Simulation summary

According to rSCAN, HfZr3Ga4Sb4 (space group I4mm) (remark: doubtful: it includes the strain energy of another functional's geometry) has a formation enthalpy of -0.48 eV/atom. According to PBEsol, LaYPd2Ga2 (space group P-3m1) has a C33 of 80.66 GPa, a C44 of 14.80 GPa, a directionally averaged bare plasma frequency of 4.147 eV, an unscreened plasma energy in the basal plane of 4.208 eV, a bare c-axis plasma frequency ωp,c of 4.021 eV and a ρ0λ averaged over transport directions of 13.21 10⁻¹⁶ Ω m². According to r2SCAN+SOC, TaNbCN (space group R3m) has a formation enthalpy of -0.95 eV/atom. At the PET-OMAD-S (machine-learned potential) level, Au7Pt (space group Fm-3m) shows a Voigt–Reuss–Hill shear modulus of 24.37 GPa, a Young's modulus E in the Hill approximation of 69.89 GPa, a C11 of 196.8 GPa, a C12 of 166.2 GPa, a C44 of 33.28 GPa and a polycrystalline Poisson's ratio ν (Hill average) of 0.434. At the LDA level, Ta2Co (space group I4/mcm) (-3% biaxial strain in the (001) plane) shows an electronic density of states near the Fermi level (within about 0.2 eV) of 0.760 states/eV per atom, a strain energy of 40.17 meV/atom and a mean in-plane normal stress in the tension-positive convention of -15.10 GPa. At the PET-MAD-S 1.6 (machine-learned potential) level, InGa4AlAs6 (space group P3m1) shows a bulk modulus B of 63 GPa. At the AFQMC level, SrCaBr4 (space group P2/m) shows an energy of cohesion of 3.909 eV/atom. According to HSE06, MnOsAl (space group P4/nmm) (+1% uniaxial strain along [100]) (remark: without LO-TO splitting) has a highest-frequency Γ mode without LO–TO splitting of 401 1/cm. According to r2SCAN+D3(BJ), zirconium(IV) telluride (ZrTe2) (space group R-3m) has an electronic density of states near the Fermi level (within about 0.2 eV) of 0.219 states/eV per atom. At the SevenNet-0 (machine-learned potential) level, SiTiN2O (space group I4mm) shows a formation enthalpy of -1.63 eV/atom. At the r2SCAN level, CrMoNi10 (space group I4/mmm) (remark: doubtful) shows a total magnetic moment per atom of 0.59 Bohr magnetons per atom. At the PBEsol level, Ga5N2As2Sb (space group R3m) (+2% biaxial strain in the (0001) plane) shows a V/N of 19.5 Å^3/atom. According to HSE06, Cu2HgSiSe2Te2 (space group C2) has a calculated bandgap of 0.85 eV. According to r2SCAN+D3(BJ), Zr2TiTe6 (space group P-3m1) has an electronic density of states near the Fermi level (within about 0.2 eV) of 0.336 states/eV per atom. At the HLE17 level, TaRuCu2 (space group I4/mmm) shows an electronic density of states near the Fermi level (within about 0.2 eV) of 0.406 states/eV per atom and an average vF of 4.927 10⁵ m/s. At the HSE06 level, Ta2AgCu5 (space group P4/mmm) shows a calculated bandgap of 0.00 eV. According to r2SCAN, half-Heusler ScRhTe has a bulk modulus B of 120 GPa. When unstrained BeO (bromellite, P63mc) is measured, the highest zone-centre phonon is 1097 cm⁻¹ (Raman). According to Tersoff (force field), β-beryllium monoxide (+2% uniaxial strain along [110]) (remark: without LO-TO splitting) has a highest-frequency Γ mode without LO–TO splitting of 1968 1/cm. According to rSCAN, Ge3S2Se (space group Immm) has a formation enthalpy of -0.14 eV/atom. According to HSE12s, Zr2N (space group P-3m1) has a lowest ω_opt(Γ) (< 0 if imaginary) of 161.1 1/cm. According to r2SCAN, HfTi3Sn2C6 (space group P3m1) (remark: doubtful) has a κL,c(300 K) of 17.92 W m-1 K-1. At the PBEsol level, Sc3Pt2Sn3 (space group P-62m) shows an electronic density of states near the Fermi level (within about 0.2 eV) of 0.479 states/eV per atom, a Voigt–Reuss–Hill shear modulus of 50.17 GPa, a Young's modulus E in the Hill approximation of 129.9 GPa, a C11 of 182.9 GPa, a C12 of 85.95 GPa and a C13 of 77.78 GPa. According to TASK, Hg2Zn4TeSSe4 (space group C2) has an average electron effective mass of 0.13 mₑ. At the HSE06 level, AgMg2GaTe4 (space group I-42m) shows a calculated bandgap of 2.12 eV.